Computed values

[PET-OMat-S+D3(BJ) (machine-learned potential)] InTaCl8 [No. 3]: minimum optical phonon frequency ω_min at the Γ point (imaginary modes negative) = 44.22 cm^-1
[PBEsol] trigonal tellurium [No. 152], biaxial ε_∥ = -1%, (0001) plane: minimum optical phonon frequency ω_min at the Γ point (imaginary modes negative) = 81.42 cm^-1
[PET-OMat-S+D3(BJ) (machine-learned potential)] Cd4SSeTe2 [No. 6]: minimum optical phonon frequency ω_min at the Γ point (imaginary modes negative) = 16.39 cm^-1
[MACE-MPA-0 (machine-learned potential)] Zr2GaBiTe2 [P-4m2]: minimum optical phonon frequency ω_min at the Γ point (imaginary modes negative) = 65.89 cm^-1
[PET-OMat-S (machine-learned potential)] K2MnCoF6 [No. 123] (remark: not the ground state): minimum optical phonon frequency ω_min at the Γ point (imaginary modes negative) = 78.75 cm^-1
[PET-MAD-S 1.6 (machine-learned potential)] InGaAs2 [No. 156], +1.5% (11-20) biaxial strain, out-of-plane dimension fixed: minimum optical phonon frequency ω_min at the Γ point (imaginary modes negative) = 56.45 cm^-1
[PBE+D3(BJ)] Ga4Se3S [P3m1]: minimum optical phonon frequency ω_min at the Γ point (imaginary modes negative) = 21.15 cm^-1
[MACE-MPA-0 (machine-learned potential)] Li2TeO4 [Cmcm]: minimum optical phonon frequency ω_min at the Γ point (imaginary modes negative) = 55.40 cm^-1
[PBEsol] Ge2Si [No. 119], biaxial ε_∥ = -2%, (110) plane: minimum optical phonon frequency ω_min at the Γ point (imaginary modes negative) = 74.68 cm^-1
[PBEsol] BaPbZr2O6 [No. 107]: minimum optical phonon frequency ω_min at the Γ point (imaginary modes negative) = -60.32 cm^-1, average electronic part of the relative permittivity = 5.534, directionally averaged long-wavelength refractive index = 2.353, linear birefringence (e-ray index minus o-ray index) = -0.028
[Stillinger-Weber (force field)] HgZnSeTe [P3m1], +3% biaxial strain in the (11-20) plane: minimum optical phonon frequency ω_min at the Γ point (imaginary modes negative) = 55.13 cm^-1
[PET-OMAD-S (machine-learned potential)] K2InBiI6 [No. 225]: minimum optical phonon frequency ω_min at the Γ point (imaginary modes negative) = -55.23 cm^-1
[PBE] HgZn3Se2Te2 [No. 156]: minimum optical phonon frequency ω_min at the Γ point (imaginary modes negative) = 21.66 cm^-1
[PET-OMAD-S (machine-learned potential)] Sn4S2SeTe [No. 65]: minimum optical phonon frequency ω_min at the Γ point (imaginary modes negative) = -88.97 cm^-1
[PET-MAD-S 1.6 (machine-learned potential)] Ti5HfCN5 [No. 8]: minimum optical phonon frequency ω_min at the Γ point (imaginary modes negative) = 132.1 cm^-1
[CHGNet 0.3.0 (machine-learned potential)] tin(II) iodide, 2D sheet: minimum optical phonon frequency ω_min at the Γ point (imaginary modes negative) = 15.78 cm^-1